According to MACE-MPA-0+D3(BJ) (machine-learned potential), K2LuGaO4 [P2/m] has an energy of formation of -2.46 eV/atom. At the DFT (LDA) level, Ag$_2$Cl$_3$Cs [Immm] shows an energy of formation of -1.09 eV/atom. According to RPA@r2SCAN, BiSe$_2$ [P$\bar{1}$] (remark: doubtful: it includes the strain energy of another functional's geometry) has an energy of formation of -0.28 eV/atom. At the DFT-HSE06 level, IrPtVW [Pmmm] shows an energy of formation of -0.48 eV/atom. At the DFT-PBEsol level, AlNbNiRu [P4mm] shows an energy of formation of -0.42 eV/atom. At the PET-OMAD-S (machine-learned potential) level, AgBSe$_2$ [I$\bar{4}$2d] shows an energy of formation of -0.07 eV/atom. According to MACE-MPA-0 (machine-learned potential), ordered In$_2$GeTe$_{0.5}$S$_{0.5}$ [I$\bar{4}$] has an energy of formation of -0.18 eV/atom. At the PET-OMAD-S (machine-learned potential) level, N$_2$TaTi [P$\bar{6}$2m] shows an energy of formation of -1.53 eV/atom. According to DFT (LDA), Cu$_2$GaSbSe$_4$ [I$\bar{4}$2m] has an energy of formation of -0.22 eV/atom. According to SCAN, ordered CdS$_{0.75}$Te$_{0.25}$ [P$\bar{4}$m2] (remark: doubtful: it includes the strain energy of another functional's geometry) has an energy of formation of -0.67 eV/atom. According to BEEF-vdW, Ge$_4$IrNi$_2$ [R$\bar{3}$m] has an energy of formation of -0.19 eV/atom. At the GAM level, CaRhSi [P4/nmm] shows an energy of formation of -0.62 eV/atom. According to DFT-r2SCAN, C$_2$NiY [Amm2] has an energy of formation of -0.51 eV/atom. At the DFT-r2SCAN level, MnPdNi10 [C2/m] shows an energy of formation of -0.05 eV/atom. According to DFT-PBEsol, AuHfZn$_2$ [F$\bar{4}$3m] has an energy of formation of -0.31 eV/atom. According to SCAN, As$_3$B$_7$P$_2$Sb$_2$ [R3m] (remark: doubtful: it includes the strain energy of another functional's geometry) has an energy of formation of 0.03 eV/atom. According to SevenNet-0 (machine-learned potential), CuHfZn$_6$ [P4/mmm] (remark: doubtful: it relaxed to a cell whose proportions differ from the given one's by over 8%) has an energy of formation of -0.13 eV/atom. According to TPSS, AuCa$_2$In [P4/mmm] has an energy of formation of -0.59 eV/atom. According to r2SCAN+SOC, AsRh$_2$SbSe$_2$ [P2$_1$] has an energy of formation of -0.62 eV/atom. According to OFR2, Na$_3$NbS$_2$Se$_2$ [Fmm2] has an energy of formation of -1.12 eV/atom. According to DFT-PBEsol, K2Te [P4/nmm] has an energy of formation of -0.95 eV/atom. According to rMS-RPBEl, ordered CdS$_{0.4}$Se$_{0.2}$Te$_{0.4}$ [R3m] (remark: doubtful: it includes the strain energy of another functional's geometry) has an energy of formation of -0.48 eV/atom. According to DFT-r2SCAN, TaW3 [P4/mmm] has an energy of formation of -0.09 eV/atom. At the DFT-PBEsol level, AuBa$_2$O$_4$Tl [P4/mmm] shows an energy of formation of -1.55 eV/atom. According to r2SCAN+rVV10, khatyrkite (Al$_2$Cu) has an energy of formation of -0.16 eV/atom. Experiment gives it a formation enthalpy of -9.75 kcal/mol (298 K). At the DFT-PBEsol level, Sn2PbSiO8 [Cmmm] shows an energy of formation of -1.70 eV/atom. At the vdW-DF3-opt1 level, HfPt$_2$SSe$_5$ [P3m1] shows an energy of formation of -0.72 eV/atom. At the DFT-r2SCAN level, HfMo$_3$N$_6$Nb$_2$ [P312] shows an energy of formation of -0.90 eV/atom. According to DFT-HSE06, CuSc$_3$Si$_2$Zn$_3$ [P$\bar{6}$2m] (remark: doubtful: it includes the strain energy of another functional's geometry) has an energy of formation of -0.63 eV/atom. At the DFT-HSE06 level, CaMgN$_2$Rh$_2$ [Fmmm] shows an energy of formation of -0.39 eV/atom. At the DFT-HSE06 level, HgMn$_4$SeTe$_4$ [I$\bar{4}$] (remark: not the ground state) shows an energy of formation of -0.68 eV/atom. According to WC, ordered Mg$_{0.25}$Cd$_{0.5}$Zn$_{0.25}$Te [R3m] has an energy of formation of -0.42 eV/atom.